Calculated properties

Calculations on YGe2 (space group Cmcm) (on the lattice of YSi2) with r2SCAN meta-GGA yield a mean density of states in a window of roughly ±0.2 eV centred on E<sub>F</sub> of 0.390 states/eV per atom.

With r2SCAN-L, we obtain for AgPt<sub>2</sub>La<sub>2</sub> (space group No. 65) (remark: doubtful: it includes the strain energy of another functional's geometry) an enthalpy of formation of -0.92 eV per atom.

Calculations on Co<sub>4</sub>TaGe<sub>6</sub> (space group No. 121) with PET-OMat-S (machine-learned potential) yield a shear modulus (VRH average) of 65.11 GPa, an E<sub>VRH</sub> of 169.3 GPa, an elastic stiffness constant C<sub>11</sub> of 242.5 GPa, an elastic stiffness constant C<sub>12</sub> of 87.07 GPa, an elastic stiffness constant C<sub>13</sub> of 85.16 GPa and an elastic stiffness constant C<sub>33</sub> of 272.3 GPa.

With r2SCAN meta-GGA, we obtain for CaLaIr3Rh (space group R-3m) a mean density of states in a window of roughly ±0.4 eV centred on E<sub>F</sub> of 0.752 states/eV per atom.